Computed values

r²SCAN run on Zr diffusion along the (10-12)[1-210] symmetric tilt grain boundary in hcp Ru (remark: this method missed its lab check) finished: migration energy of the Zr–vacancy pair on Ru sites along [1-210] = 2.44 eV, migration energy of the Zr–vacancy pair on Ru sites along [10-1-1] = 3.36 eV